Computed values

Crystal; Symmetry; Theory; Remark; Result
HfV2S4Se2; P-3m1; LDA (VWN); -; "D(E) averaged from about 0.2 eV below to about 0.2 eV above EF 0.456 states/eV per atom; DOS spin polarization near EF 53.46 %; largest local spin magnetic moment μ_spin 1.001 μB"
Au5Ge; C2/m; BEEF-vdW; doubtful: it relaxed to a cell whose proportions differ from the given one's by over 8%; D(E) averaged from about 0.2 eV below to about 0.2 eV above EF 0.332 states/eV per atom